Computed values

At the PBEsol level, the (1 0 0) surface plane of Ga2RuCa in Pnma (11.0 Å film) shows a work function of 4.10 eV.
According to r2SCAN+SOC, the (1 1 0) surface plane of CuAg4 in Pmmm (4.5 Å film) has a work function of 4.59 eV.
At the MS-PBEl level, the (1 0 0) surface plane of MoP2 in Cmc2_1 (9.4 Å film) shows a work function of 4.14 eV.
At the r2SCAN level, the (0 1 0) surface plane of Fe11Si in Cmmm (11.8 Å film) shows a work function of 4.87 eV.
According to MS-PBEl, a neutral vacancy on the Se sublattice (V_Se) in a sheet of Sn3S4Se2 (36-atom cell) (remark: doubtful) has a work function of 4.72 eV.
According to r2SCAN, the (110) surface of Ni2AgCu5 in Pmm2 (4.2 Å film) has a work function of 4.91 eV.
At the PBEsol level, the (1 0 0) surface plane of AgPd8Fe2 in C2/m (6.6 Å film) shows a work function of 4.61 eV.
According to HISS, the (1 0 0) surface plane of NiPt4Fe4 in I4/mmm (8.1 Å film) has a work function of 4.38 eV.
At the SG4 level, the (1 0 0) surface plane of Pt2RhB in Pmmn (8.3 Å film) (remark: doubtful: the cells may differ in a second way, such as a distortion that only some of them made, so their differences needn't come from the stated change) shows a work function of 5.15 eV.
At the optB88-vdW level, the (1 1 0) surface plane of MoTi2Sb in P4/mmm (7.2 Å film) shows a work function of 4.59 eV.
According to rev-vdW-DF2, the (1 0 0) surface plane of SnCo2Zr2 in Cmmm (3.9 Å film) has a work function of 4.00 eV.
At the HISS level, the (1 0 0) surface plane of AlTaB in Cmcm (8.2 Å film) shows a work function of 4.58 eV.
At the PBEsol level, O-site Cl (Cl_O) (next to 2 Mn and 1 Pd) in a sheet of PdMnO4 (1 in 24) (remark: not the ground state; doubtful) shows a work function of 6.28 eV.
At the HISS+SOC level, a thin film exposing the (110) face of BiAu (about 10 Å thick, with Ag for the outermost Au) shows a work function of 4.18 eV.
At the HSE06 level, the (0 1 0) surface plane of Zn6MnMg in Amm2 (4.1 Å film) (remark: doubtful) shows a work function of 4.11 eV.
At the PBEsol level, the (1 1 0) surface plane of RhCr in P4/mmm (9.2 Å film) (remark: doubtful) shows a work function of 4.76 eV.
At the HISS level, the (1 1 0) surface plane of CuPdHf2 in P4/mmm (9.2 Å film) shows a work function of 4.19 eV.
At the r2SCAN level, the (0 0 1) surface plane of Sn2In2Ag5 in P-1 (11.2 Å film) shows a work function of 4.04 eV.
At the MVS level, a free-standing 2D crystal of TiZr2HfTe8 in P2/m (2 layers) shows a work function of 5.15 eV.
At the PBEsol level, a (100) film of CuBiO3 (about 10 Å thick (on the ordered crystal's own axes)) shows a work function of 5.33 eV.
At the vdW-DF3-opt2 level, a free-standing 2D crystal of SnZrSe4 (remark: doubtful) shows a work function of 6.04 eV.
According to r2SCAN, the (1 0 0) surface plane of In3SbTe2 in Immm (6.5 Å film) has a work function of 4.39 eV.
According to v2-sregTM, the (1 1 0) surface plane of MoZr5 in P4/mmm (7.0 Å film) has a work function of 4.20 eV.
At the r2SCAN+rVV10 level, Ge substituting for Ga (next to 1 In, 2 S and 1 Se) in a sheet of In3Ga3SSe5 (1 in 9) (remark: doubtful) shows a work function of 4.74 eV.